{"compound": "Br-covered Cu(110) at a coverage of 5.6 Br atoms/nm², starting from the clean surface", "system": "0.72 nm² surface cell", "method": "r2SCAN+rVV10", "number of broken back bonds in the cell": 0.0}
{"compound": "hydroxylated wurtzite ZnO(0001), with 5.6 bridging OH per nm², after replacing 3.7 OH per nm² by Cl", "system": "1.08 nm² cell", "method": "r2SCAN+rVV10", "remark": "the polar slab has an unscreened field", "number of broken back bonds in the cell": 0.0}
{"compound": "hydroxyl-terminated anatase-phase TiO2(001) carrying 4.7 singly coordinated OH groups per nm², after 1.6 OH groups per nm² were each replaced by one F", "system": "1.28 nm² surface cell", "method": "r2SCAN+rVV10", "remark": "a rebuilt layer, which a real surface needn't reach", "number of broken back bonds in the cell": 1}
{"compound": "amorphous HfO2 with 2.5 oxygen atoms per nm² of its clean surface exchanged for chlorine at 2 Cl per O", "system": "1.20 nm² surface cell", "method": "r2SCAN+rVV10", "remark": "a rebuilt layer, which a real surface needn't reach; one patch of a glass that a learned potential made", "number of broken back bonds in the cell": 3}
{"compound": "initially bare α-Al2O3(0001), after adsorbing 5.1 HF per nm²", "system": "1.37 nm² cell", "method": "r2SCAN+rVV10", "remark": "a rebuilt layer, which a real surface needn't reach", "number of broken back bonds in the cell": 4}
{"compound": "Si(100)-(2×1), with one OH and one H on each dimer, and every OH on the same side of the row, after replacing 3.4 OH per nm² by F", "system": "1.18 nm² cell", "method": "r2SCAN+rVV10", "number of broken back bonds in the cell": 0.0}
{"compound": "initially bare Rh(111), after adsorbing 16.1 H per nm²", "system": "0.75 nm² cell", "method": "r2SCAN+rVV10", "remark": "r2SCAN+rVV10's magnetism here may be an artefact", "number of broken back bonds in the cell": 0.0}
{"compound": "AlN(10-10), with one OH on each top Al and one H on each top N, after replacing 1.1 OH per nm² by F", "system": "0.93 nm² surface cell", "method": "r2SCAN+rVV10", "remark": "the starting surface has a lower form", "number of broken back bonds in the cell": 0.0}
{"compound": "originally adsorbate-free Ge(100) with buckled dimer rows in p(2×2) order, with 0.8 HBr nm⁻² added by adsorption", "system": "1.28 nm² surface cell", "method": "r2SCAN+rVV10", "number of broken back bonds in the cell": 0.0}
{"compound": "surface of amorphous InGaZnO4, initially clean, with HCl adsorbed at an areal density of 7.7 nm⁻²", "system": "1.16 nm² surface cell", "method": "r2SCAN+rVV10", "remark": "a rebuilt layer, which a real surface needn't reach; one patch of a glass that a learned potential made", "number of broken back bonds in the cell": 16}
{"compound": "α-cristobalite SiO2(101) with 4.9 single silanols per nm², after replacing 2.5 OH per nm² by F", "system": "1.63 nm² surface cell", "method": "r2SCAN+rVV10", "number of broken back bonds in the cell": 0.0}
{"compound": "initially bare Al(100), after adsorbing 3.1 O per nm²", "system": "1.27 nm² cell", "method": "r2SCAN+rVV10", "remark": "a rebuilt layer, which a real surface needn't reach", "number of broken back bonds in the cell": 8}
{"compound": "initially bare Ir(111), after adsorbing 3.9 N per nm²", "system": "0.76 nm² cell", "method": "r2SCAN+rVV10", "number of broken back bonds in the cell": 0.0}
{"compound": "initially bare bixbyite In2O3(111) surface after replacement of 6.8 O/nm² with F (2 F per O replaced)", "system": "1.78 nm² surface cell", "method": "r2SCAN+rVV10", "remark": "a rebuilt layer, which a real surface needn't reach", "number of broken back bonds in the cell": 3}
{"compound": "a rearranged form of amorphous Ta2O5 with OH, after adsorbing 4.7 HF per nm²", "system": "1.27 nm² cell", "method": "r2SCAN+rVV10", "remark": "a rebuilt layer, which a real surface needn't reach; one patch of a glass that a learned potential made", "number of broken back bonds in the cell": 2}
{"compound": "initially bare Ru(0001), after adsorbing 1.3 Br per nm²", "system": "0.76 nm² cell", "method": "r2SCAN+rVV10", "number of broken back bonds in the cell": 0.0}